Calculated properties

Formula  Symmetry  System  Theory  Remark  Result
ZrC  Fm-3m  interstitial H, most stable site, H next to 1 C  r2SCAN  -  H Bader charge -0.27 e; H Bader volume 3.1 Å3
α-cristobalite SiO<sub>2</sub>(101) slab terminated with NH<sub>2</sub> at 4.9 groups/nm²  -  MoCl5 adsorbed, 1.63 nm² cell  transition-state theory on optB88-vdW//r²SCAN+rVV10  not checked against measurements; the slab has a lower form; the surface is metastable, as it has a lower form  Arrhenius activation energy E<sub>a</sub>,des for desorption of the intact molecule, T = 250 °C 1.52 eV; log10 of the rate coefficient for molecular desorption in s⁻¹ at 150 °C 0.0; log10 of the rate coefficient for molecular desorption in s⁻¹ at 250 °C 3.5; log10 of the rate coefficient for molecular desorption in s⁻¹ at 350 °C 5.8; log10 of the rate coefficient for molecular desorption in s⁻¹ at 450 °C 7.5
Ba-doped polar orthorhombic ZrO<sub>2</sub> (Pca2₁) with Ba on 3.12% of cation sites and charge-compensating vacancies on 1.56% of O sites  -  (001) film at -1% biaxial strain, one quasi-random Zr31BaO63 cell  r²SCAN+rVV10  -  crystal density 6.108 g/cm³; effective polar phonon frequency 309 1/cm
surface reaction Al(CH₃)₂Cl* + RuCl₄* ⟶ Al(CH₃)₂Cl₂* + RuCl₃* on the Al-terminated RuAl(100) slab  -  -  harmonic transition-state theory on r²SCAN+rVV10//rev-vdW-DF2  the same calculation in rev-vdW-DF2 missed its lab check on barriers; close to its periodic image, so may depend on the cell's size; further bonds break past the saddle  200 °C forward rate constant per site at unit coverages, log10(k/s⁻¹) 4.8; 300 °C forward rate constant per site at unit coverages, log10(k/s⁻¹) 6.0; 400 °C forward rate constant per site at unit coverages, log10(k/s⁻¹) 6.9
Al<sub>3</sub>Sc (L12, Cu3Au structure type), Σ5 (210)[001] symmetric tilt GB, S on Al site  -  one solute atom per 1.12 nm²  r2SCAN  not checked against measurements  Rice-Wang strengthening energy per solute atom (positive = strengthening, negative = embrittling), solute in its most stable site on either fracture surface -1.55 eV; change in work of separation per area, solute in the most favourable surface site on either side of the fracture -0.22 J m-2; surface segregation energy from a substitutional site in bulk Al<sub>3</sub>Sc, solute at its most stable site on either fracture surface (negative if bound) -2.94 eV
perovskite (SrTiO<sub>3</sub>)_4 containing 1 substitutional Zr at Ti positions  -  (111) film at -2% biaxial strain, space group P1, pseudocubic axes a ≤ b ≤ c  r²SCAN+rVV10  not checked against measurements; for one orientation of the dopants; omits the quantum motion that keeps real SrTiO3 non-polar; includes local shifts around the defects  average a-axis polar displacement of titanium atoms 0.018 Å; average polar displacement of Ti along b 0.008 Å; polar displacement parallel to c averaged over titanium sites 0.064 Å
P4mm PbTiO<sub>3</sub>(001) ferroelectric capacitor with RuO<sub>2</sub>-terminated SrRuO<sub>3</sub>(001) top and bottom electrodes in short circuit  -  17 cation planes thick, ending in PbO, at -2% biaxial strain, cubic perovskite SrRuO3 strained to fit the film, abrupt single-domain model, planes counted from the interface that the polarization points away from  r²SCAN+rVV10  not checked against measurements  average Bader charge of the cations in cation plane 1 1.46 e; average Bader charge of the cations in cation plane 2 2.28 e; average Bader charge of the cations in cation plane 3 1.43 e; average Bader charge of the cations in cation plane 4 2.28 e; average Bader charge of the cations in cation plane 5 1.43 e; average Bader charge of the cations in cation plane 6 2.28 e
reaction SnCl(OH)<sub>2</sub>(g) + e⁻ → SnCl(OH)⁻(g) + OH(g)  -  -  CCSD(T)//ωB97X-D3(BJ)  not checked against measurements  E<sub>th</sub> (thermochemical, 0 K) 0.71 eV
wz-GaN:Li,P with 12.5% Li and 12.5% P as percentages of all cation sites  -  stress-free, one quasi-random Ga36Li6P6N48 cell, single domain  LDA  not checked against measurements  e<sub>33</sub> 0.43 C/m2; e<sub>31</sub> -0.38 C/m2; e<sub>15</sub> -0.26 C/m2; clamped-film piezoelectric coefficient e<sub>31</sub>,f -0.50 C/m2
a Zn vacancy with added H near the interface of amorphous HfO2 on amorphous InGaZn4O7  -  2.2 Å into the amorphous InGaZn4O7 from interface 1  r2SCAN  one site in one model; a metastable level in HSE06; the glass itself may hold the carrier; the passivant doesn't stay bonded at the defect; the defect moves or rebonds away from this site; includes a wider rearrangement of the stack; its depth differs with its charge; the same calculation in HSE06 missed its lab check  E(+1/-1) − E<sub>V</sub>, with E<sub>V</sub> of amorphous InGaZn<sub>4</sub>O<sub>7</sub> 0.34 eV
InGaZnO4  P2/m  Sn on In's site next to a vacancy of Ga, with its cations ordered, in its lowest form at each charge  r2SCAN  not checked against measurements  algebraically smallest eigenvalue of P<sub>ij</sub>, the elastic dipole tensor, in the -2 charge state with E<sub>F</sub> at the valence-band edge (positive if the crystal expands) -3.9 eV; second-largest principal value of the elastic dipole tensor P<sub>ij</sub> at q = -2 with the Fermi level at the valence band edge (positive sign for expansion) 3.0 eV; P<sub>max</sub>(q = -2, E<sub>F</sub> = E<sub>VBM</sub>), largest eigenvalue of the elastic dipole tensor (positive = expansion) 7.6 eV
the aqueous cleavage of the Ta-O bond of TaO(OH)2-OTaO(OH)2 (a cluster model of Ta2O5) by H3PO4  -  3 further explicit waters, etchant at 1 mol/L, a path on which the metal first binds the new group  ωB97M-V/C-PCM//B3LYP-D4  this method missed its lab check; includes the metal's uptake of water; the metal may hold too few waters; forms with a further bridge, which can be much lower, were left out  ΔG of the reactant complex vs. separated reactants (25 °C) -105.9 kJ mol⁻¹; ΔG‡(TS1) vs. separated reactants (Ta–O formation, 25 °C) -91.8 kJ mol⁻¹; relative Gibbs energy of intermediate 1 (bond intact, new group other than H2O on the metal center, 25 °C, separated reactants = 0) -143.1 kJ mol⁻¹; ΔG(TS2, 2 H transfers) vs. separated reactants at 25 °C -87.0 kJ mol⁻¹; ΔG(separated reactants → Int2) at 25 °C, with the bond still intact and a new ligand other than water on the metal -145.1 kJ mol⁻¹; free energy at 25 °C of the third activated complex (cleavage of the Ta-O bond) with the separated reactants taken as zero -87.1 kJ mol⁻¹
interfacial Mn at coincident Cu(111)/w-AlN(000-1) (N-terminated)  -  one solute atom per 0.72 nm², matched at 13:9 surface cells, rotated by 13.9°, AlN strained by -2.2% and -2.2%  r2SCAN  not checked against measurements; an idealized interface, with no sites tried inside the AlN; the fracture surfaces are metastable; the conductor would break within itself first  ΔE<sub>seg</sub> (free surface) for a solute moving from a bulk Cu substitutional site onto the Cu fracture surface, negative if bound -0.50 eV
the aqueous cleavage of the Si-O bond of SiF3-OSi(CH3)3 (a cluster model of a silylated oxide or low-k film) by OH⁻  -  3 further explicit waters, etchant at 1 mol/L, associative path  LC-ωPBE-D3(BJ)/SMD//B3LYP-D4  this method missed its lab check  ΔG‡(25 °C, largest rise from reactants or any earlier minimum) 71.9 kJ mol⁻¹; log10 of the reaction rate per bond in 1/s from the Eyring equation at 25 °C with 1 M etchant 0.2
free pair of neutral helium and barium atoms  -  lowest electronic state found, spin-unrestricted  scalar-relativistic r²SCAN  -  net unpaired electron count at an internuclear distance of 1.8 Å 0.00; net unpaired electron count at an internuclear distance of 2 Å 0.00; net unpaired electron count at an internuclear distance of 2.2 Å 0.00; net unpaired electron count at an internuclear distance of 2.4 Å 0.00; net unpaired electron count at an internuclear distance of 2.6 Å 0.00; net unpaired electron count at an internuclear distance of 2.8 Å 0.00
single Ta atom on freestanding 1T-PtSe<sub>2</sub> monolayer with one Se vacancy in the top Se layer  -  -  rev-vdW-DF2 on r²SCAN+rVV10 geometries  not checked against measurements; may not be converged; assumes that the spin changes freely; a lower state that displaces an atom of the sheet isn't counted; a site away from the opening is lower  barrier to cross the sheet from its most stable binding site 3.37 eV
amorphous Ga-Zn oxide (Ga:Zn = 1:1)  -  Zn atom (neighbours O at 1.96, 1.97, 1.98 and 2.01 Å; nearest metal Zn at 2.75 Å; 4.77 Å from the defect) at an O vacancy (charge +1; the missing O was bonded to 2 Ga and 2 Zn; nearest metals Ga at 1.8 Å, Ga at 1.8 Å, Zn at 2.3 Å, Zn at 2.4 Å and Zn at 3.5 Å)  r2SCAN  a learned potential made the glass; this form is never the stable one in HSE06  N<sub>s</sub>↑ − N<sub>s</sub>↓ in the atom's PAW sphere 0.003 electrons; atomic p spin population (PAW sphere) 0.002 electrons; d component of the site-projected spin magnetisation (PAW sphere) 0.001 electrons
osmium (Os)  P6<sub>3</sub>/mmc  γ-line for a rigid shift of 1/3[-12-10] on the (10-10) plane, under 2% compressive biaxial strain in the plane  r2SCAN  not checked against measurements  unstable stacking energy, atoms relaxed laterally as well as along the fault normal 1358 mJ/m²; fraction of the full slip at which the generalized stacking fault energy peaks, also relaxed laterally 0.34
single O atom adsorbed on the pristine β-Si<sub>3</sub>N<sub>4</sub>(0001) surface  -  -  PBEsol  not checked against measurements; the surface is metastable, as it has a lower form  adatom adsorption energy, E<sub>ads</sub> = E(slab+atom) − E(slab) − E(atom) -4.464 eV
TiAlN<sub>2</sub>  I4<sub>1</sub>/amd  H bound to the N vacancy, H next to 3 Ti and 3 Al, including the vacancy's formation, H taken from H2 gas, removed N referred to the pure element  PBEsol on rescaled r²SCAN geometries  not checked against measurements  E<sub>sol</sub> (no ZPE) 3.67 eV; solution energy including r2SCAN zero-point energy 3.70 eV
amorphous multicomponent oxide with In, Ga and Zn cations in a mole ratio of 1:2:1  -  In atom (with a share of the trapped electrons; neighbours O at 2.17, 2.22, 2.35 and 2.37 Å; nearest metal Ga at 2.65 Å; 4.55 Å from the defect) at interstitial H (charge -1; as a hydroxyl; nearest metals Ga at 2.3 Å, Zn at 2.3 Å, In at 2.6 Å, Ga at 2.8 Å and Ga at 3.0 Å)  r2SCAN  such values missed their lab check, which had only other elements; a learned potential made the glass; it may ionize in a larger cell; metals trap two of the electrons, and in HSE06 such forms are almost never as stable as charge +1  C_Q(¹¹⁵In) -371 MHz; electric-field-gradient (EFG) asymmetry η 0.26
Al<sub>5</sub>W  P6<sub>3</sub>22  Al on the W site  PBEsol + defect scattering theory  not checked against measurements; only the initial slope, as a whole at.% may add far less  direction-averaged residual resistivity per atomic percent in the dilute limit 111 μΩ cm per at.%
uncovered (0001) face of ruthenium  -  C atom (bonded to H, 2 C and Mo; one of 5 alike) of intact adsorbed Mo(C6H6)2, coverage 0.99 per nm²  PBEsol ΔSCF on r²SCAN+rVV10 geometries  its lab check passed, but had no case like this; partly dissociated, with a bond stretched by over 18%; at best metastable, as a reacted form is lower  BE(C 1s) relative to the Fermi edge with single-line experimental calibration 284.66 eV
reaction IrF6(g) + (CH3)3CNH2(g) → Ir(s) + CH3CCH(g) + HCN(g) + 6 HF(g)  -  -  ωB97M-V with measured sublimation enthalpies  this method missed its lab check  reaction enthalpy ΔH at T = 298 K -2.66 eV